* gas-phase dissociative ionization e⁻ + BEtCl → BEt + Cl⁺ + 2 e⁻: ωB97M-V//ωB97X-D3(BJ) (remark: not checked against measurements) 0 K thermochemical limit for the reaction 17.03 eV
* gas-phase dissociative electron attachment e⁻ + AuMe(PH3) → Au(PH3) + CH3⁻: B2GP-PLYP-D3(BJ)//ωB97X-D3(BJ) (remark: not checked against measurements) 0 K thermochemical limit for the reaction 3.27 eV
* gas-phase dissociative ionization e⁻ + CoMe(CO)2 → Co(CO)2 + CH3⁺ + 2 e⁻: r²SCAN-D4//ωB97X-D3(BJ) (remark: not checked against measurements; the double hybrid and the other functionals disagree) 0 K thermochemical limit for the reaction 11.94 eV
* the gas-phase dissociative electron attachment e⁻ + W(OMe)3 → W(OMe)2 + OCH3⁻: r²SCAN-D4//ωB97X-D3(BJ) (remark: not checked against measurements; a ground state's spin is unsure) 0 K thermochemical limit for the reaction 2.43 eV
* gas-phase ion-pair formation e⁻ + ScCl3(NHMe2) → ScCl3⁻ + HNMe2⁺ + e⁻: ωB97M-V//ωB97X-D3(BJ) (remark: not checked against measurements) 0 K thermochemical limit for the reaction 8.07 eV
* gas-phase dissociative electron attachment e⁻ + Ti(OMe)4 → Ti(OMe)3 + OCH3⁻: PBE0-D3(BJ)//ωB97X-D3(BJ) (remark: not checked against measurements) 0 K thermochemical limit for the reaction 2.43 eV
* the gas-phase dissociative electron attachment e⁻ + Ca(O2CH)2 → Ca(O2CH) + O2CH⁻: CCSD(T)//ωB97X-D3(BJ) (remark: not checked against measurements) 0 K thermochemical limit for the reaction 2.39 eV
* gas-phase dissociative electron attachment e⁻ + NiCpH → NiH⁻ + Cp: r²SCAN-D4//ωB97X-D3(BJ) (remark: not checked against measurements; a ground state's spin is unsure) 0 K thermochemical limit for the reaction 2.48 eV